First-principles data

- Wulff shape of brookite (Pbca) TiO2, long axis a, with water at a chemical potential of -1.5 eV from a free molecule's energy at 0 K, built from the faces (001), (010), (100), (111), (210): r2SCAN+rVV10 (remark: not checked against measurements) area share of the (210) faces 33 %, area share of the (111) faces 51 %, area share of the (001) faces 6 %, area share of the (010) faces 6 %, area share of the (100) faces 4 %